Calculated properties

Within r²SCAN, Sn4Pt (space group Ccce, orthorhombic) is found to have a net magnetic moment of 0.00 μB/atom.
Within r²SCAN, Sn4GaTlK2 (space group Cc, monoclinic) is found to have a net magnetic moment of 0.00 μB/atom.
thallium(I) telluride (space group R-3m, rhombohedral) was studied in HSE06+D3, where its net magnetic moment equals 0.00 μB/atom.
Within r²SCAN, MgSc5S6 (space group P-3m1) is found to have a net magnetic moment of 0.00 μB/atom.
infinite-layer SrCuO2 (space group P4/mmm) was studied in r2SCAN+U, where its net magnetic moment equals 0.00 μB/atom.
TiMnPbBaO6 (space group R3m, rhombohedral) was studied in r2SCAN+U, where its net magnetic moment equals 0.00 μB/atom.
ordered ScSe0.75S0.25 (space group R-3m, rhombohedral) was studied in r2SCAN+rVV10, where its net magnetic moment equals 0.00 μB/atom.
V2CuLi6O6F3 (space group P-1, triclinic) was studied in r2SCAN+U (remark: the magnetic order is undecided), where its net magnetic moment equals 0.11 μB/atom.
BeZn3Si2O8 (space group C2, monoclinic) was studied in r²SCAN, where its net magnetic moment equals 0.00 μB/atom.
Within r2SCAN+rVV10, γ-gallium selenide (space group R3m, rhombohedral) is found to have a net magnetic moment of 0.00 μB/atom.
Within r²SCAN, MoVTiB6 (space group P6mm, hexagonal) is found to have a net magnetic moment of 0.00 μB/atom.
Within r2SCAN+rVV10, ordered Ga0.5Al0.5N (space group Pmn21, orthorhombic) is found to have a net magnetic moment of 0.00 μB/atom.
Mg2SbN3 (space group P42/mnm, tetragonal) was studied in HSE, where its net magnetic moment equals 0.00 μB/atom.
Within r2SCAN+rVV10, BeCl2 (space group P-4m2) is found to have a net magnetic moment of 0.00 μB/atom.
ThOBr2 (space group R3m, rhombohedral) was studied in vdW-DF-cx, where its net magnetic moment equals 0.00 μB/atom.
Within r²SCAN, Ga8CoZr2 (space group P4/mmm, tetragonal) is found to have a net magnetic moment of 0.00 μB/atom.